DFT (PBEsol) gives the band of the O-H stretch of hydrogen-bonded OH bonded to Si (one mode per cell) at the reacting site after the step Hf-O-H* + SiH3(NiPr2) → Hf-O-SiH3* + HNiPr2 (earlier: HfCl4 binds at O-H and loses Cl as HCl, then H2O replaces the grafted group's Cl with OH, releasing HCl (three times)) on α-cristobalite SiO₂(101) surface with 4.9 single silanol groups per nm² (in-plane cell area of 1.6 nm²) (remark: not checked against measurements; the product may have lower forms) an out-of-plane IR intensity per cell of 300 km/mol.
PBEsol + Landauer transport predicts that the Σ85 (760)[001] symmetric tilt grain boundary in fcc Al (remark: the same calculation in r2SCAN missed its lab check) has a RA of 0.201 fΩ m², an average probability of electron reflection of 22.6 % and a Landauer conductance per unit area of 1.124 ×10¹⁵ S/m².
ωB97M-V//r2SCAN+rVV10 predicts that the etch step *HfF5 + *O + HF(g) + H2O(g) → *HfF5-F + *O-H + H2O(g) (HF splitting its H-F bond over HfF5 and O, with H2O as the proton's relay) on fluorinated (-111) facet of m-HfO₂ carrying 18.3 F per square nanometre (surface area of 1.31 nm² per cell) (remark: not checked against measurements; a barrierless path may exist; a higher saddle may lie on the way; other bonds change too; the saddle covers only a later part of the step; the saddle may be that of another motion; the surface is metastable, as it has a lower form) has an Ea from the initial state of the path of 1.22 eV, an ETS relative to the separated reactants of -0.71 eV and an overall activation barrier including product desorption (maximum energy increase from any state to a subsequent one) of 2.05 eV.
DFT (r2SCAN) gives Cr migration by the vacancy mechanism in fcc Ir (Fm-3m) (path: the lowest for long-range travel, on Ir's site, paired with a vacancy of Ir) a migration barrier of 2.51 eV.
DFT (PBEsol) gives Y-doped wurtzite AlN with Y on 16.7% of cation sites ((0001)-oriented film at -2% biaxial strain, single Al₄₀Y₈N₄₈ special quasirandom structure) (remark: the same calculation in r2SCAN+rVV10 missed its lab check) an electromechanical coupling factor kt² of 6.3 %.
rev-vdW-DF2 predicts that C2H4 adsorbed on N/Ti-terminated TiN(100) has a C–H bond length in the adsorbate of 1.09 Å and a C-C bond length of the adsorbed species of 1.35 Å.
r2SCAN + T-matrix and Boltzmann transport predicts that a Sn-for-Ga substitution (Sn_Ga) in wurtzite gallium nitride (P6₃mc) (charge state +1, free-carrier scattering neglected, defect concentration 1 × 10²⁰ cm⁻³) (remark: this method missed its lab check on dopants that give free carriers; the defect's scattering is probably a little low) has a mode-averaged phonon-defect scattering rate at ν = 1 THz of 0.031 ns⁻¹, a mode-averaged phonon-defect scattering rate at ν = 1.5 THz of 0.19 ns⁻¹, a mode-averaged phonon-defect scattering rate at ν = 2 THz of 0.75 ns⁻¹, a mode-averaged phonon-defect scattering rate at ν = 3 THz of 8.7 ns⁻¹, a mode-averaged phonon-defect scattering rate at ν = 4 THz of 68 ns⁻¹ and a mode-averaged phonon-defect scattering rate at ν = 6 THz of 24 ns⁻¹.
transition-state theory on ωB97M-V//r2SCAN+rVV10 gives dicarbonyl(methylcyclopentadienyl)(nitrosyl)molybdenum adsorbed on Si(100)-(2×1), with one H on each dimer atom (1.18 nm² cell) (remark: not checked against measurements) a log10 of the rate constant for non-dissociative desorption in s⁻¹ at 150 °C of 10.5, a log10 of the rate constant for non-dissociative desorption in s⁻¹ at 250 °C of 11.9 and a log10 of the rate constant for non-dissociative desorption in s⁻¹ at 350 °C of 12.8.
rev-vdW-DF2 predicts that the dissociation of adsorbed SiBr₂CH₃ into adsorbed CH₃ and SiBr₂ on the Si-terminated C54 TiSi₂(111) surface (remark: this method missed its lab check) has a barrier height from the adsorbed reactant to the transition state of 0.91 eV.
hybrid DFT (HSE06) predicts that Pca2₁ HfO₂ with 6.25% Ce on the cation sites (σ = 0, single SQS configuration, Hf₃₀Ce₂O₆₄) (remark: not checked against measurements) has a unit-cell dimension a of 5.265 Å, a b of 5.060 Å and a lattice parameter c of 5.088 Å.
r2SCAN-D4//PBE0-D3(BJ) gives the gas-phase reaction AlMe2(nPr) → AlMe2 + nPr (remark: not checked against measurements) a BDE at 298 K of 296.1 kJ/mol.
transition-state theory on r2SCAN+rVV10 gives the reaction [C11H19O2]* + Hf(NMe2)4 → NMe2* + [C11H19O2]Hf(NMe2)3 (Hf(NMe2)4 = tetrakis(dimethylamido)hafnium) at a full inhibitor layer of 2,2,6,6-tetramethyl-3,5-heptanedione (enol) (bound by Hthd + NH2* → C11H19O2* + NH3; 1.7 per nm²), less one molecule per cell, on amorphous Si3N4 with 4.3 NH2 and 4.3 NH per nm² (1.16 nm² cell, gas at 10 Pa) (remark: not checked against measurements; from a constrained structure, not a true saddle; its edge-sharing tetrahedra may be unusually reactive; one patch of a glass that a learned potential made; other bonds change too; the reference layer relaxed to a lower form; the slab has a lower form; with estimated vibrations) a log10 of the frequency factor for reaction of the adsorbed molecule in s⁻¹ at 250 °C of 7.4 and a log10 of the first-order rate constant for reaction of the adsorbed species, in s⁻¹, at 250 °C of -41.5.